Calculated properties

crystal	case	theory	Hirshfeld atomic charge of Ga [e]	net charge on each Cl atom from Hirshfeld population analysis [e]	Hirshfeld atomic charge of Br [e]
gaseous GaCl2Br	name: bromodichlorogallium	ωB97X-D3(BJ)	0.50	-0.18	-0.14